First-principles data

cubic palladium diselenide by r²SCAN (remark: doubtful: it includes the strain energy of another functional's geometry) => formation enthalpy -0.3 eV atom⁻¹
Al2 Ga2 N1 P3 (Cm) by PBE => formation enthalpy -0.5 eV atom⁻¹